First-principles data

Sc$_{2}$Ti$_{2}$O$_{7}$ [C2/m, #12]
functional: r2SCAN
shear modulus: 52 GPa
Young's modulus: 139 GPa

AlTa$_{4}$Se$_{9}$ [P3m1, #156]
functional: r2SCAN+D4
shear modulus: 13 GPa
Young's modulus: 33 GPa

Tl$_{3}$Hf$_{4}$Zr$_{2}$N$_{4}$ [P$\bar{6}$m2, #187]
functional: r2SCAN
shear modulus: 71 GPa
Young's modulus: 184 GPa

KTlSO4 [Pnma]
functional: PBEsol
shear modulus: 13 GPa
Young's modulus: 35 GPa